We ran ωB97M-V//PBE0-D3(BJ) on gaseous Ti(NMe2)3 and found that its spin multiplicity of the ground state is 2. We ran r2SCAN on r2SCAN+rVV10 geometries on a Cl atom (in Cl2Si; bonded to Si; one of 2 alike) of reacted Si2Cl6 (split into Cl3Si2 (on Ru) and 3 × Cl (on Al and Ru)) on bare RuAl (110) substrate (surface coverage 1.00 nm⁻²) (remark: other products may be lower) and found that its ground-state QTAIM charge of Cl is -0.75 e, its net Bader charge of the core-ionized chlorine atom, core-hole charge included is -0.06 e and its increase in the adsorbate's Bader electron population with the core hole (an overestimate of the charge transfer) is 0.86. We ran r2SCAN on HSE06 geometries on the (Al_Ga + O_i) complex in monoclinic gallium(III) oxide (charge -1, spin 1/2, on the Ga site with 6 O at a mean 2.00 Å, about C1 symmetry, nucleus: O with 1 Al at 1.81 Å and 2 Ga at 1.88 to 1.93 Å, 2.12 Å from the atom with the most spin) (remark: this charge is never the stable one; in a test radical the isotropic part was over 25% off the all-electron value) and found that its ¹⁷O Fermi contact term is -62.9 MHz and its ¹⁷O axial hyperfine parameter b with A∥ = a + 2b is -33.2 MHz. When the reaction HF(g) → HF(surface, split or whole) on originally bare (010) face of alpha-MoO3 after uptake of 10.8 HF molecules per square nanometer (periodic surface cell, 1.29 nm² in area) is calculated with rev-vdW-DF2//r2SCAN+rVV10 (remark: not checked against measurements; a rebuilt layer, which a real surface needn't reach; the slab may be too thin), the ΔEr averaged over coverage from 0 to this value is -0.45 eV and the average ΔE of reaction over the coverage range from 7.0 per nm² to the present coverage is -0.40 eV. When a pair of neutral He and Sb atoms in vacuum (lowest electronic state identified) is calculated with scalar-relativistic r2SCAN, the ε_HOMO(R = 2.4 Å) is -5.28 eV, the ε_HOMO(R = 2.6 Å) is -5.48 eV, the ε_HOMO(R = 2.8 Å) is -5.61 eV, the ε_HOMO(R = 3 Å) is -5.69 eV and the ε_HOMO(R = 3.25 Å) is -5.75 eV. When the reaction [C4H10O3P]* + Mo(CO)6 → [C4H10O3P]Mo(CO)5* + CO at a full inhibitor layer of butylphosphonic acid (bound by BuPO3H2 + OH* → PC4H10O3* + H2O; 3.4 per nm²), less one molecule per cell, on non-crystalline SiO2 with 4.1 surface OH groups per square nanometer (1.45 nm² of surface per supercell) is calculated with r2SCAN+rVV10 (remark: an unconfirmed saddle; one patch of a glass that a learned potential made; the slab has a lower form), the transition-state Bader charge of the reacting O atom is -1.52 e, the transition-state Bader charge of the reacting Mo atom is 1.50 e and the transition-state Bader charge of the reacting C atom is 1.13 e. We ran DFT-HSE06 on Cl_i in zinc-blende gallium antimonide [F-43m] and found that its d_min(Cl–Ga), q = +1 is 2.29 Å and its d_min(Cl–Ga), q = -1 is 2.59 Å. We ran ωB97M-V//ωB97X-D3(BJ) on dissociative electron attachment to gas-phase CHFI2 yielding CFI2⁻ + H (remark: not checked against measurements) and found that its thermodynamic threshold energy at 0 K is 1.55 eV. We ran DFT-PBEsol on MgO (halite structure) ((001)-oriented film under +1% biaxial strain, space group I4/mmm) (remark: not checked against measurements) and found that its strain energy referenced to the fully relaxed, stress-free cell is 3.7 meV per formula unit and its average in-plane stress (tensile positive) is 3.1 GPa. We ran PBE0-D3(BJ)//ωB97X-D3(BJ) on the gas-phase dissociation Mo(CO)(PMe3) → Mo(PMe3) + CO (remark: not checked against measurements; a ground state's spin is unsure) and found that its dissociation energy at 0 K is 1.74 eV. When the (Nb_Zr + Si_Zr) complex in m-zirconium dioxide (charge -1, C1 symmetry, atom: the defect's Si, with 4 O as neighbours) is calculated with DFT-r2SCAN, the highest local vibrational mode (LVM) frequency with only this atom allowed to move is 630 1/cm, the middle principal Einstein frequency of the atom with the rest of the lattice held fixed is 603 1/cm and the lowest principal Einstein frequency of the atom with the rest of the lattice held fixed is 513 1/cm. When the etch step (*Si)2(*SiH)Si(CH3) + HCl(g) → (*Si)2SiCl(CH3) + *SiH2 (HCl breaking the Si-Si dimer bond) on (2×1) Si(100) with one hydrogen atom chemisorbed on each atom of the surface dimers (simulation box with 1.18 nm² in-plane area) is calculated with transition-state theory on RPBE//r2SCAN+rVV10 (remark: r2SCAN+rVV10 missed its lab check on barriers), the log₁₀[r(1 Torr, 25 °C)/s⁻¹] for reaction from the gas phase (r per free site) is -23.2, the log₁₀[r(1 Torr, 250 °C)/s⁻¹] for reaction from the gas phase (r per free site) is -12.0 and the log₁₀[r(1 Torr, 600 °C)/s⁻¹] for reaction from the gas phase (r per free site) is -5.9. We ran ωB97M-V/SMD//B3LYP-D4 on the combined attack of HF and H3O⁺ on an Al(OH)F(H2O)-OAl(OH)2(H2O) cluster representing Al2O3 with Al–O bond rupture in aqueous medium (3 extra explicit H2O, [preassociated etchant] = 1 M, via initial coordination of the entering group to the metal) (remark: this method missed its lab check; the change with temperature is unreliable; the metal has fewer neighbors than in many solids, so may react far more easily than its film; the metal may hold too few waters; ωB97M-V's barriers on metals are below measured ones; forms with a further bridge, which can be much lower, were left out) and found that its overall free-energy barrier ΔG‡ (80 °C, largest climb from the reactants or any earlier minimum) is 53.8 kJ/mol and its log10 of the per-bond transition state theory rate in s⁻¹ at 80 °C with 1 M preformed etchant complex is 4.9. When the reaction MoOCl4* + H* → MoOCl3* + HCl* on Mo(321) is calculated with optB88-vdW//rev-vdW-DF2 (remark: this method puts whole depositions too far uphill), the ΔE of reaction with adsorbates at infinite separation is 1.17 eV. When Hf(MeCp)2Me(OMe) adsorbed on bare Co(0001) (coverage 0.68 per nm², intact) is calculated with r2SCAN+rVV10 (remark: at best metastable, as a reacted form is lower in r2SCAN+rVV10), the shortest C(adsorbate)-Co(surface) bond length is 2.23 Å, the largest Hf-C bond length change, adsorbed minus free molecule is 0.202 Å, the largest Hf-O bond length change, adsorbed minus free molecule is -0.023 Å and the largest C-H bond length change, adsorbed minus free molecule is 0.021 Å. We ran transition-state theory on r2SCAN+rVV10 on bis(ethylbenzene)molybdenum adsorbed on a full inhibitor layer of trimethoxy(propyl)silane (bound by Si(nPr)(OMe)3 → SiC5H13O2* + CH2O* + ½ H2; 2.0 per nm²) on bare tungsten(110) (1.48 nm² of surface per supercell) (remark: not checked against measurements; the reference layer relaxed to a lower form; with estimated vibrations) and found that its Arrhenius desorption activation energy of the intact molecule at 250 °C is 0.76 eV, its log10 of the attempt frequency for molecular desorption in s⁻¹ at 250 °C is 18.4, its log10 of the molecular desorption rate constant in s⁻¹ at 150 °C is 9.4, its log10 of the molecular desorption rate constant in s⁻¹ at 250 °C is 11.1 and its log10 of the molecular desorption rate constant in s⁻¹ at 350 °C is 12.3. We ran DFT-PBEsol on La-doped wurtzite Al0.75Sc0.25N with La on 8.33% of cation sites ((0001) growth plane, 0% biaxial strain, disorder represented by a single quasi-random Al32Sc12La4N48 supercell) (remark: not checked against measurements) and found that its longitudinal wave velocity along the c axis at constant electric displacement is 8.16 km s⁻¹. When a C atom (bonded to 2 H and 2 C) of gaseous cyclopentadiene (CpH) (isolated-molecule calculation) is calculated with PBEsol ΔSCF on r2SCAN+rVV10 geometries, the carbon 1s ionisation energy referred to the vacuum level and calibrated against one measured line is 291.01 eV and the C 1s binding energy shift relative to C bonded to 4 H in gas-phase CH4 is 0.18 eV. When a C atom (in C2H4; bonded to 2 H and C, and to 2 Ru of the surface; one of 2 alike) of the adsorbed product of the step Et* → CH2=CH2* + H* (earlier: Et is adsorbed alone) on clean (0001) surface of ruthenium (surface coverage 0.99 nm⁻²) is calculated with PBEsol ΔSCF on r2SCAN+rVV10 geometries (remark: not checked against measurements; the product may have lower forms), the C 1s core-level shift (CLS) referenced to C with 3 H and one C as neighbors in the free C2H6 molecule, with the surface's pre-adsorption work function added is -1.17 eV. When the reaction O-H* + MoOF4 → O-MoF4(OH)* on Cu2O(100) with 5.6×10¹⁴ cm⁻² bridging OH (copper native oxide model) (1.43 nm² of surface per supercell) is calculated with HSE06-D3(BJ)//r2SCAN+rVV10 (remark: not checked against measurements; its electronic state is in doubt), the ΔE_rxn (separated reactants → adsorbed products, surface annealed) is -1.17 eV. When one Sr atom on free-standing monolayer 1H-WS2 with two S vacancies, one in each face and as close as they can be is calculated with RPBE on r2SCAN+rVV10 geometries (remark: not checked against measurements), the Eb for penetration through the sheet, from the landing site is 8.88 eV. We ran ωB97M-V/C-PCM//B3LYP-D4 with no outer waters and a literature proton hydration energy on the aqueous half-reaction [MoO2(OH)(H2O)3]⁺ + e⁻ ⇌ [MoO(OH)3(H2O)] + H2O (remark: the same calculation in ωB97M-V/SMD missed its lab check) and found that its E° vs SHE is 0.75 V. We ran scalar-relativistic CCSD(T) on a pair of neutral Nb and Xe atoms in vacuum (state: lowest found, energy reference: free atoms) (remark: not checked against measurements) and found that its interaction energy ΔE_int at 0.35 Å is 8532.6 eV, its interaction energy ΔE_int at 0.4 Å is 5868.5 eV, its interaction energy ΔE_int at 0.45 Å is 4225.9 eV, its interaction energy ΔE_int at 0.5 Å is 3148.6 eV, its interaction energy ΔE_int at 0.6 Å is 1817.9 eV and its interaction energy ΔE_int at 0.7 Å is 1060.5 eV. When the gas-phase dissociative ionization e⁻ + InBr2I → InBr2 + I⁺ + 2 e⁻ is calculated with B2GP-PLYP-D3(BJ)//ωB97X-D3(BJ) (remark: not checked against measurements), the thermodynamic threshold energy at 0 K is 12.87 eV.